near-interface V_O–F defect in the m-HfO2(001)/a-SiO2 stack, distance to interface 1 = 5.9 Å, in m-HfO2 by TASK (remark: one site in one model; the same calculation in HSE06 missed its lab check) => trap level E_t(+1/0) above E_V of monoclinic HfO2 5.17 eV, trap level E_t(0/-1) above E_V of monoclinic HfO2 5.31 eV